First-principles data

cubic CsRbAgSbCl₆ (F-43m) by LDA (VWN) (remark: doubtful: it includes the strain energy of another functional's geometry) => ΔE_mix vs. Fm-3m Cs₂AgSbCl₆ and Fm-3m Rb₂AgSbCl₆ 0.266 meV atom⁻¹